Calculated properties

## Pb4SnSeTe3S [Imm2]
GGA-PBE results
volume: 32.2 Å³/atom